Calculated properties

Compound  Case  Functional  Remark  Result
Cu (111), bare  reaction Ru(EtCp)2 → C14H17Ru* + H* (by C-H scission; Ru(EtCp)2 = bis(ethylcyclopentadienyl)ruthenium) at a full inhibitor layer of thiophene (bound by thiophene → C4H3S* + ½ H2; 4.7 per nm²), 1.48 nm² cell  rev-vdW-DF2//r2SCAN+rVV10  not checked against measurements; the inhibitors move aside, over an unknown barrier  reaction energy (from the separated reactants to the adsorbed products) 1.48 eV
Co (0001), bare  reaction Ru(tmm)(CO)3 → C7H5O3Ru* + H* (by C-H scission; Ru(tmm)(CO)3 = tricarbonyl(trimethylenemethane)ruthenium) at a full inhibitor layer of butanal (bound by butanal → C4H7O* + ½ H2; 6.1 per nm²), less one molecule per cell,, 1.47 nm² cell  r2SCAN+rVV10  not checked against measurements; the inhibitors move aside, over an unknown barrier; the reference layer relaxed to a lower form  reaction energy (from the separated reactants to the adsorbed products) 0.75 eV
bare Ru(0001)  reaction HfCp2Me2 → C12H15Hf* + H* (by C-H scission; HfCp2Me2 = bis(cyclopentadienyl)dimethylhafnium) at a full inhibitor layer of trimethoxy(propyl)silane (bound by Si(nPr)(OMe)3 → SiC6H15O3* + ½ H2; 1.9 per nm²), 1.57 nm² cell  optB88-vdW//r2SCAN+rVV10  not checked against measurements; the inhibitors move aside, over an unknown barrier  reaction energy (from the separated reactants to the adsorbed products) -0.01 eV
amorphous Al2O3 with 7.2 OH per nm²  reaction O-H* + MoO2(acac)2 → O-MoO2(acac)* + Hacac (MoO2(acac)2 = bis(acetylacetonato)dioxomolybdenum) at a full inhibitor layer of (dimethylamino)trimethylsilane (bound by SiMe3(NMe2) + H* → SiC3H9* + C2H7N; 2.7 per nm²), 1.11 nm² cell  HSE06-D3(BJ)//r2SCAN+rVV10  not checked against measurements; one patch of a glass that a learned potential made; the slab has a lower form  reaction energy (from the separated reactants to the adsorbed products) -0.62 eV; reaction energy (from the separated reactants to the separated products) -0.30 eV
bare W(110)  reaction [C6H6N]* + Hf(MeCp)2Me(OMe) → Me* + [C6H6N]Hf(MeCp)2(OMe)* (Hf(MeCp)2Me(OMe) = methoxo(methyl)bis(methylcyclopentadienyl)hafnium) at a full inhibitor layer of aniline (bound by aniline → C6H6N* + ½ H2; 2.7 per nm²), 1.48 nm² cell  rev-vdW-DF2//r2SCAN+rVV10  not checked against measurements  reaction energy (from the separated reactants to the adsorbed products) -0.87 eV
a-HfO2 with a surface OH coverage of 6.7 per nm²  reaction [C2H5O]* + Hf(MeCp)2Me(OMe) → Me* + [C2H5O]Hf(MeCp)2(OMe) (Hf(MeCp)2Me(OMe) = methoxo(methyl)bis(methylcyclopentadienyl)hafnium) at a full inhibitor layer of ethanol (bound by EtOH + OH* → C2H5O* + H2O; 5.9 per nm²), 1.19 nm² cell  HSE06-D3(BJ)//r2SCAN+rVV10  not checked against measurements; one patch of a glass that a learned potential made  reaction energy (from the separated reactants to the adsorbed products) -0.08 eV; reaction energy (from the separated reactants to the separated products) 0.61 eV
TiN(111), with a full layer of O in the places of the next N, and H on one O in three  reaction O-H* + Hf(OiPr)4 → O-Hf(OiPr)3* + iPrOH (Hf(OiPr)4 = tetraisopropoxohafnium), 1.62 nm² cell  rev-vdW-DF2//r2SCAN+rVV10  not checked against measurements  reaction energy (from the separated reactants to the adsorbed products) -2.41 eV; reaction energy (from the separated reactants to the separated products) -1.26 eV; desorption energy of the gaseous product 1.15 eV
pristine NiSi(010) in the Pnma setting, where b is the smallest lattice parameter  reaction MoO2Cl2 → MoOCl2* + O* at a full inhibitor layer of butanethiol (bound by BuSH → C4H9S* + H*; 4.4 per nm²), 1.13 nm² cell  rev-vdW-DF2//r2SCAN+rVV10  not checked against measurements; other bonds change too; the slab has a lower form  reaction energy (from the separated reactants to the adsorbed products) -0.90 eV
uncovered cubic TaN(100) in a distorted form  reaction C4H12NSi* → CH3* + C3H9NSi* at a full inhibitor layer of bis(dimethylamino)dimethylsilane (bound by SiMe2(NMe2)2 → SiC4H12N* + C2H6N*; 1.3 per nm²), 1.54 nm² cell  RPBE//r2SCAN+rVV10  r2SCAN+rVV10 missed its lab check on layers' densities and losses; a structure isn't fully relaxed; its electronic state is in doubt; the ideal slab's distortion is peculiar to this cell; the products may lie far above their lowest places  reaction energy (to the adsorbed products) 0.59 eV
bare Si-Co-Si-terminated CoSi2(111) surface  reaction Mo(CO)6 → Mo(CO)5* + CO*, 1.10 nm² cell  r2SCAN+rVV10  not checked against measurements; other bonds change too  reaction energy (from the separated reactants to the adsorbed products, with the surface annealed) -1.89 eV
molybdenum (110) surface with an ordered (2×1) oxygen adlayer in three-fold hollows at half-monolayer coverage  reaction [C4H9S]* + Hf(NMe2)4 → NMe2* + [C4H9S]Hf(NMe2)3 (Hf(NMe2)4 = tetrakis(dimethylamido)hafnium) at a full inhibitor layer of butanethiol (bound by BuSH → C4H9S* + ½ H2; 5.0 per nm²), less one molecule per cell,, 1.82 nm² cell  optB88-vdW//r2SCAN+rVV10  not checked against measurements; the reference layer relaxed to a lower form  reaction energy (from the separated reactants to the adsorbed products) 0.54 eV
OH-terminated a-MoO3 (4.1 OH/nm²) as a model for molybdenum native oxide  reaction [C4H12NSi]* + Ru(tmm)(CO)3 → [C4H12NSi]Ru(tmm)(CO)2* + CO (Ru(tmm)(CO)3 = tricarbonyl(trimethylenemethane)ruthenium) at a full inhibitor layer of bis(dimethylamino)dimethylsilane (bound by SiMe2(NMe2)2 + H* → SiC4H12N* + C2H7N; 2.0 per nm²), less one molecule per cell,, 1.46 nm² cell  rev-vdW-DF2//r2SCAN+rVV10  not checked against measurements; one patch of a glass that a learned potential made  reaction energy (from the separated reactants to the adsorbed products) 0.63 eV; reaction energy (from the separated reactants to the separated products) 0.80 eV
Cu2O(100) with 5.6 bridging OH per nm² (a model of copper's native oxide), carrying the product of O-H* + CoCp2 → O-Co(C5H5)* + CpH  reaction Co(C5H5)* + H2 → CoH(C5H5)* + H* (with that H on an atom that held the fragment), 1.43 nm² cell  HSE06-D3(BJ)//r2SCAN+rVV10  not checked against measurements; the precursor's own reaction is doubtful  reaction energy (from the separated reactants to the adsorbed products, with the surface annealed) -0.43 eV
Ru(cymene)(chd)-dosed a-SiO2, 4.1 OH/nm², i.e. O-H* + Ru(cymene)(chd) → O-Ru(cymene)(chd·H)*  reaction Ru(cymene)(chd·H)* + H2 → RuH(cymene)(chd·H)* + H* (with that H on an atom that held the fragment), 1.45 nm² cell  rev-vdW-DF2//r2SCAN+rVV10  not checked against measurements; a product has no bond to the surface, and might desorb; one patch of a glass that a learned potential made; other bonds change too; the precursor's own reaction is doubtful; the slab has a lower form  reaction energy (from the separated reactants to the adsorbed products) -0.60 eV
model of the native oxide film on cobalt, wurtzite CoO(0001) with bridging OH at a surface density of 5.7 nm⁻²  reaction MoO2Cl2 → MoO2Cl* + Cl* at a full inhibitor layer of aniline (bound by aniline + OH* → C6H6N* + H2O; 3.6 per nm²), 1.40 nm² cell  rev-vdW-DF2//r2SCAN+rVV10  not checked against measurements; this method nearly closes the oxide's gap  reaction energy (from the separated reactants to the adsorbed products) -1.68 eV
Si(100)-(2×1) surface with one NH2 and one H per dimer and all NH2 groups aligned on one side of the row  reaction N-H* + HfCl4 → N-HfCl3* + HCl at a full inhibitor layer of butanethiol (bound by BuSH + NH2* → C4H9S* + NH3; 3.4 per nm²), less one molecule per cell,, 1.18 nm² cell  rev-vdW-DF2//r2SCAN+rVV10  not checked against measurements  reaction energy (from the separated reactants to the adsorbed products) -0.04 eV; reaction energy (from the separated reactants to the separated products) 0.26 eV
β-Si3N4(0001) with 6.0 OH and 6.0 NH per nm², carrying the product of O-H* + Mo(PhEt)2 → O-Mo(PhEt)(PhEt·H)*  reaction Mo(PhEt)(PhEt·H)* + H2 → MoH(PhEt)(PhEt·H)* + H* (with that H on an atom that held the fragment), 1.50 nm² cell  HSE06-D3(BJ)//r2SCAN+rVV10  not checked against measurements; a product has no bond to the surface, and might desorb; other bonds change too; the reference surface relaxed to a lower form; the slab has a lower form; the surface rearranged as it relaxed  reaction energy (from the separated reactants to the adsorbed products) -0.71 eV
hydroxylated rutile SnO2(110), with 4.7 terminal OH and 4.7 bridging OH per nm²  reaction O-H* + Hf(NMe2)4 → O-Hf(NMe2)3* + HNMe2 (Hf(NMe2)4 = tetrakis(dimethylamido)hafnium), 1.29 nm² cell  optB88-vdW//r2SCAN+rVV10  not checked against measurements; includes a surface proton's move; sensitive to the slab's thickness  reaction energy (from the separated reactants to the adsorbed products) -2.28 eV; reaction energy (from the separated reactants to the separated products) -1.92 eV; desorption energy of the gaseous product 0.35 eV
bare W2N(001) (tetragonal, β-Mo2N-type)  reaction Ru(tmm)(CO)3 → Ru(tmm)(CO)2* + CO* (Ru(tmm)(CO)3 = tricarbonyl(trimethylenemethane)ruthenium), 1.46 nm² cell  rev-vdW-DF2//r2SCAN+rVV10  not checked against measurements; its electronic state is in doubt; the slab has a lower form  reaction energy (from the separated reactants to the adsorbed products) -4.60 eV
(2×1)-reconstructed Si0.5Ge0.5(100) with each dimer atom capped by one H  reaction B2H6 → B2H5* + H* (opening one of the surface's Si-Ge bonds), 1.22 nm² cell  optB88-vdW//r2SCAN+rVV10  not checked against measurements; one random arrangement of the alloy  reaction energy (from the separated reactants to the adsorbed products) -0.04 eV
hydroxylated monoclinic ZrO2(-111), with 4.5 bridging OH per nm², carrying the product of Ru(acac)2(CO)2 → Ru(acac)(CO)2* + acac*  reaction Ru(acac)(CO)2* + H2 → RuH(CO)2* + Hacac, 1.33 nm² cell  rev-vdW-DF2//r2SCAN+rVV10  not checked against measurements; the precursor's own reaction is doubtful  reaction energy (from the separated reactants to the adsorbed products) 1.20 eV; reaction energy (from the separated reactants to the separated products) 1.49 eV; desorption energy of the gaseous product 0.29 eV
pristine NiAl(110)  reaction Ru(tmm)(CO)3 → C7H5O3Ru* + H* (by C-H scission; Ru(tmm)(CO)3 = tricarbonyl(trimethylenemethane)ruthenium), 0.92 nm² cell  RPBE//r2SCAN+rVV10  not checked against measurements  reaction energy (from the separated reactants to the adsorbed products, with the surface annealed) 1.40 eV
hydroxylated (0001) surface of hexagonal La2O3 with 10.0 OH groups per nm²  reaction [C6H6N]* + HfCl4 → Cl* + [C6H6N]HfCl3 at a full inhibitor layer of aniline (bound by aniline + OH* → C6H6N* + H2O; 3.3 per nm²), less one molecule per cell,, 1.20 nm² cell  HSE06-D3(BJ)//r2SCAN+rVV10  not checked against measurements; in the adsorbed product the ligand only bridges to the surface; the slab has a lower form; the surface has many forms, and lower ones may exist  reaction energy (from the separated reactants to the adsorbed products) -1.89 eV
OH-functionalized 4H-SiC(0001) with one group on each top-layer Si atom  reaction O-H* + Mo(PhEt)2 → O-Mo(PhEt)(PhEt·H)* (Mo(PhEt)2 = bis(ethylbenzene)molybdenum), 0.98 nm² cell  HSE06-D3(BJ)//r2SCAN+rVV10  not checked against measurements; on the hexagonally stacked one of this polytype's two terraces; the path runs on past a lower product  reaction energy (from the separated reactants to the adsorbed products) 1.34 eV